Calculated properties

When the band of the C-C stretch of CH3 bonded to C (the lower in wavenumber of 2 such; 3 modes per cell) at the reacting site after the step O-H* + Hf(OiPr)4 → O-Hf(OiPr)3* + iPrOH on OH-terminated α-cristobalite SiO2(101) with 4.9 single Si-OH groups per nm² (1.6 nm² cell) is calculated with GGA-PBEsol (remark: not checked against measurements; another conformer than in r2SCAN+rVV10; the product may have lower forms; rough, from few k-points), the IR intensity per cell summed over both in-plane directions is 230 km/mol.